Simulation summary

PBEsol gives MgBi2O6 in P42/mnm (-0.5% biaxial strain in the (001) plane) an average volume per atom of 12.7 A^3/atom.